First-principles data

Calculations on orthorhombic TlCuZrF7 (space group Cmcm) with hybrid DFT (HSE06) yield a calculated band gap of 4.15 eV.
Calculations on triclinic NH4Zn4(NH3)(PO4)3 (space group P-1) with DFT (r2SCAN) yield a volume of 11.1 Å³ per atom.